Calculated properties

As dangling bond with one As, one Ga and one In back-bond near the Al2O3/As-terminated In0.5Ga0.5As(001) interface, 1.3 Å into the In0.5Ga0.5As from interface 1, the upper As-terminated (001) face of In0.5Ga0.5As against Al2O3, total charge 0, reaction: As-H → bare As + H in a nearby bond by r²SCAN (remark: one path at one site in one model; the bonds that change differ from those named; a higher saddle may be missing; not checked against measurements) => forward energy barrier 1.09 eV, reverse activation energy 0.67 eV